HSE gives the (100) facet of Sr₂CuO₂ClBr in I4mm (9.8 Å film) a workfunction of 4.47 eV.
rev-vdW-DF2 gives the (010) facet of Sc₂CuGe₂ in C2/m (4.0 Å film) a workfunction of 3.86 eV.
HSE12 predicts that a slab model of the (010) surface of PtPd₄Bi (about 8 Å thick (on the ordered crystal's own axes), with Zn for the outermost Pd) (remark: doubtful) has a workfunction of 3.98 eV.
HSE predicts that the (100) facet of YIr₄Ge₆ in I-42m (9.9 Å film) has a workfunction of 4.62 eV.
r2SCAN+SOC predicts that the (100) facet of BaZnAl₃ in I-4m2 (11.2 Å film) has a workfunction of 3.48 eV.
rev-vdW-DF2 predicts that the (100) facet of YRh₂Zn₂ in P4/mbm (7.2 Å film) has a workfunction of 4.44 eV.
HSE predicts that the (110) facet of AuCuSi in F-43m (10.1 Å film) (remark: doubtful) has a workfunction of 4.65 eV.
r²SCAN gives the (11-20) facet of La₂AgSi₃ in P-6m2 (6.3 Å film) a workfunction of 3.75 eV.
HSE gives a slab model of the (010) surface of Y₂IrGe (about 8 Å thick (on the ordered crystal's own axes), with Rh for the outermost Ir) a workfunction of 3.52 eV.
GGA-PBEsol predicts that a slab model of the (11-20) surface of ordered Sc₂In₀.₅Al₀.₅ (about 7 Å thick, with Ga for the outermost Al) has a workfunction of 3.83 eV.
r²SCAN predicts that an iodine substitutional on selenium in a sheet of ordered SnS₁.₅Se₀.₅ (1 in 6) (remark: doubtful) has a workfunction of 5.05 eV.
r2SCAN+D3(BJ) predicts that the (010) facet of Y₂PtGa₂ in C2/m (4.3 Å film) has a workfunction of 3.50 eV.
r2SCAN+D3(BJ)-ATM+SOC predicts that the (11-20) facet of Ba₃AlN₃ in P6₃/m (8.0 Å film) has a workfunction of 2.27 eV.
HSE predicts that the (001) facet of SrZn in Pnma (6.2 Å film) has a workfunction of 2.71 eV.
HSEsol predicts that the (100) facet of MgLaCu₂Al in I-4m2 (8.3 Å film) has a workfunction of 3.42 eV.
HSE gives the (100) facet of Fe₂CoNi₃ in Cmmm (6.9 Å film) a workfunction of 4.37 eV.